Computed values

Q: What does r2SCAN give for ZnTeO₄ (space group No. 15)?
A: The mean Bader basin volume (Zn) is 10.8 Å³, the mean Bader basin volume (Te) is 8.8 Å³ and the mean Bader basin volume (O) is 15.0 Å³.

Q: What does r2SCAN give for V₁₃W₃ (space group No. 38)?
A: The mean Bader basin volume (V) is 12.4 Å³ and the mean Bader basin volume (W) is 19.6 Å³.

Task: estimate the r2SCAN result for SrAuAl (space group No. 194).
Answer: mean Bader basin volume (Sr) 20.0 Å³, mean Bader basin volume (Au) 40.7 Å³ and mean Bader basin volume (Al) 17.5 Å³

Q: What does r2SCAN give for Ta₁₅Ru (space group No. 221)?
A: The mean Bader basin volume (Ta) is 17.5 Å³ and the mean Bader basin volume (Ru) is 20.0 Å³.

Task: estimate the r2SCAN result for Pd2PtCu5 (space group I4/mmm).
Answer: mean Bader basin volume (Pd) 15.3 Å³, mean Bader basin volume (Pt) 17.9 Å³ and mean Bader basin volume (Cu) 10.9 Å³

Task: estimate the r2SCAN+rVV10 result for K₂SnTa₆Br₁₈ (space group No. 148).
Answer: mean Bader basin volume (K) 23.1 Å³, mean Bader basin volume (Sn) 23.6 Å³, mean Bader basin volume (Ta) 14.7 Å³ and mean Bader basin volume (Br) 32.2 Å³

Task: estimate the r2SCAN result for Sc₂HfCu₃ (space group No. 65).
Answer: mean Bader basin volume (Sc) 11.5 Å³, mean Bader basin volume (Hf) 15.4 Å³ and mean Bader basin volume (Cu) 21.0 Å³

Task: estimate the r2SCAN result for Y₂CoAuC (space group No. 123).
Answer: mean Bader basin volume (Y) 14.9 Å³, mean Bader basin volume (Co) 16.5 Å³, mean Bader basin volume (Au) 30.8 Å³ and mean Bader basin volume (C) 13.8 Å³

Q: What does r2SCAN give for Y₂NiSn₂ (space group No. 12)?
A: The mean Bader basin volume (Y) is 17.4 Å³, the mean Bader basin volume (Ni) is 19.5 Å³ and the mean Bader basin volume (Sn) is 31.0 Å³.

Task: estimate the r2SCAN result for ScAl(BO₃)₂ (space group No. 148).
Answer: mean Bader basin volume (Sc) 8.4 Å³, mean Bader basin volume (Al) 3.2 Å³, mean Bader basin volume (B) 1.4 Å³ and mean Bader basin volume (O) 12.5 Å³

Task: estimate the r2SCAN result for BaPd₄P₂ (space group No. 65).
Answer: mean Bader basin volume (Ba) 26.0 Å³, mean Bader basin volume (Pd) 17.3 Å³ and mean Bader basin volume (P) 19.6 Å³

Task: estimate the r2SCAN+rVV10 result for Cs3HgCl5 (space group Pnma).
Answer: mean Bader basin volume (Cs) 37.9 Å³, mean Bader basin volume (Hg) 22.6 Å³ and mean Bader basin volume (Cl) 34.7 Å³